| Crystal | Space group | System | Method | Remark | Formation energy [eV/atom] |
|---|---|---|---|---|---|
| orthorhombic PbPdS | #29 | - | GGA-PBEsol | - | -0.38 |
| trigonal MoReS2SeTe | #156 | superlattice with 1/1 periodicity | r2SCAN+D3(BJ) | - | -0.49 |
| hexagonal MoNi3 | #194 | - | GGA-PBEsol | - | -0.06 |
| tetragonal Mg2Si2Y | #139 | - | HSE | doubtful: it includes the strain energy of another functional's geometry | -0.39 |
| trigonal P2Ru3 | #164 | - | GGA-PBEsol | - | -0.54 |
| tetragonal AgAuBr4Cu | #82 | - | WC | - | -0.26 |
| rhombohedral AlCu2O4Sc | #166 | superlattice with 1/1 periodicity | LDA | - | -2.45 |
| monoclinic ordered Cu3Si0.5Ge0.5 | #11 | superlattice with 2/2 periodicity | PET-MAD-S 1.6 (machine-learned potential) | - | -0.03 |
| tetragonal CoInMgPt | #123 | superlattice with 1/1 periodicity | r²SCAN | - | -0.26 |
| CrW3 | Immm | - | OFR2 | doubtful: it includes the strain energy of another functional's geometry | 0.08 |
| tetragonal Fe4GeSiTi2 | #123 | superlattice with 1/1 periodicity | r²SCAN | - | -0.42 |
| tetragonal Nb2NiRu | #123 | superlattice with 1/1 periodicity | SCAN | doubtful: it includes the strain energy of another functional's geometry | -0.22 |
| monoclinic As2O6U | #12 | - | rVV10 | - | -2.16 |
| Ti2Rh | C2/m | - | HSE | - | -0.61 |
| monoclinic Nb2Se3 | #11 | - | GGA-PBEsol | - | -0.92 |
| rhombohedral Al3CoNi2PtRu | #160 | superlattice with 1/1 periodicity | MACE-MPA-0 (machine-learned potential) | - | -0.53 |